First-principles data

Crystal & System & Functional & Remark & Result \\
\hline
non-crystalline HfO2 with 6.7 surface OH groups per square nanometer & reaction C2H5S* + H* → EtSH at a full inhibitor layer of ethanethiol (bound by EtSH + OH* → C2H5S* + H2O; 3.3 per nm²), 1.19 nm² cell & transition-state theory on rev-vdW-DF2//r2SCAN+rVV10 & r2SCAN+rVV10 missed its lab check on layers' densities and losses; one patch of a glass that a learned potential made; the reference surface relaxed to a lower form & log10 of the net turnover frequency in s⁻¹ at 150 °C, neglecting competing reactions -5.5; log10 of the net turnover frequency in s⁻¹ at 250 °C, neglecting competing reactions -1.0; log10 of the net turnover frequency in s⁻¹ at 350 °C, neglecting competing reactions 1.9; log10 of the net turnover frequency in s⁻¹ at 450 °C, neglecting competing reactions 4.1 \\
F-43m InAs containing 5.6×10²⁰ cm⁻³ of Be_In defects (3.12% of In sites) & periodic array of neutral dopants, at the undoped r2SCAN+rVV10 lattice, no spin-orbit coupling & HSE06 on r2SCAN geometries & this method missed its lab check & optical band gap widening of the undoped host with the same number of holes in the rigid-band model 0.387 eV; optical effective mass of the undoped host at the same hole concentration in the rigid-band approximation 0.450 m0; bare plasma frequency ωp of the pristine host under rigid-band p-type doping to the same carrier density 1.30 eV \\
amorphous SiO2 network averaging 1/6 OH group per Si atom (model stoichiometry Si36O75H6) & one Kr atom, at one cell's bottleneck, in a ring of 12 Si and 12 O atoms, centred 2.28 Å from the nearest atom of the undisturbed glass, closest contact Kr to O 2.83 Å & r2SCAN+rVV10 & not checked against measurements; the glass is a bond-switching model & overall permeation barrier along the optimal minimum-energy path (MEP) through the glass, referenced to the isolated gas species 0.63 eV; percolation barrier for diffusion through the glass, measured from the deepest site 1.00 eV; permeation-barrier zero-point correction ΔE_ZPE 0.02 eV \\
the reaction AlH(CH3)2* → Al(CH3)2* + H* on Al-terminated θ-CuAl2(001) & - & RPBE//rev-vdW-DF2 & the top lies below the separated reactants or products & energy barrier for the surface reaction from the adsorbed initial state 0.40 eV; apparent activation barrier, referenced to the gas-phase reactant -0.57 eV \\
first transition state in the aqueous cleavage of the Si-N bond of Si(OPO(OH)2)(OH)2-NHSiH3 (a cluster model of nitride in phosphoric acid) by H3PO4 & 3 further explicit waters, etchant at 1 mol/L, associative path; at this point: Si-O forms and 2 H transfers & B3LYP-D4/C-PCM & - & Si(central)–N(leaving) bond length 1.846 Å; imaginary frequency (absolute value) 104 1/cm; Si···O distance for the bond being formed 2.426 Å; forming bond–leaving group bond angle 175 degrees \\
gaseous SnMe3(OCH2CF3) & - & PBE0-D3(BJ) & - & R(Sn-C), central atom-ligand 2.133 Å; R(Sn-O), central atom-ligand 2.006 Å; q(Sn) of the central atom, IAO 1.37 e; QTAIM atomic charge q(Sn) at the central atom 1.80 e \\
the aqueous cleavage of the Si-N bond of Si(NH2)3-NH2 (a cluster model of silicon nitride) by H3PO4 with H3O⁺ & 3 further explicit waters, etchant at 1 mol/L, its parts already together, associative path & ωB97M-V/SMD//B3LYP-D4 & this method missed its lab check & electronic energy of the reactant complex relative to the isolated reactants -119.9 kJ/mol; electronic energy change from the separated reactants to the first transition state (forming the Si-O bond) -115.9 kJ/mol; electronic energy of the first intermediate (adduct) relative to the separated reactants -146.5 kJ/mol; Eel(INT2, adduct) − Eel(separated reactants) -136.5 kJ/mol; electronic energy of the second transition state (4 hydrogen transfers) with respect to the isolated reactants -116.9 kJ/mol; electronic energy of INT3 (adduct) relative to the separated reactants -227.1 kJ/mol \\
N + Ga system (two neutral atoms in free space) & lowest electronic state found, positive if the Ga end is positive & scalar-relativistic r2SCAN & - & dipole moment at a separation of 0.4 Å -0.33 D; dipole moment at a separation of 0.45 Å -0.80 D; dipole moment at a separation of 0.5 Å -0.96 D; dipole moment at a separation of 0.6 Å -0.96 D; dipole moment at a separation of 0.7 Å -0.66 D; dipole moment at a separation of 0.8 Å -0.12 D \\